{"formula": "CoPt2", "sg": "P63/mmc, No. 194", "xc": "r²SCAN", "formation energy [eV/atom]": -0.09}
{"formula": "Cu3ScS3", "sg": "P-31m, No. 162", "xc": "r²SCAN", "formation energy [eV/atom]": -0.94}
{"formula": "Pd3Pt3SiSb2", "sg": "P-62m, No. 189", "xc": "r²SCAN", "formation energy [eV/atom]": -0.49}
{"formula": "Sc2TeSe2", "sg": "Immm, No. 71", "xc": "r2SCANh", "formation energy [eV/atom]": -1.82}
{"formula": "LaRu2Si2", "sg": "I4/mmm", "xc": "r²SCAN", "formation energy [eV/atom]": -0.94}
{"formula": "SrCa3Hf4O12", "sg": "R3, No. 146", "xc": "r²SCAN", "formation energy [eV/atom]": -3.63}
{"formula": "Mg3Se2S", "sg": "I-4m2", "xc": "r2SCAN+rVV10", "formation energy [eV/atom]": -1.51}
{"formula": "Lu7Pt16Cu8Si", "sg": "P4/mmm, No. 123", "xc": "r²SCAN", "formation energy [eV/atom]": -0.85}
{"formula": "Ti2W3N6", "sg": "P6322, No. 182", "xc": "r²SCAN", "formation energy [eV/atom]": -1.07}
{"formula": "RaCu2ThS4", "sg": "P21, No. 4", "xc": "r²SCAN", "formation energy [eV/atom]": -1.50}
{"formula": "Ca7CuAl17Se32", "sg": "P1, No. 1", "xc": "r²SCAN", "formation energy [eV/atom]": -1.29}
{"formula": "SrGe4O9", "sg": "P321, No. 150", "xc": "HSE06", "formation energy [eV/atom]": -1.96}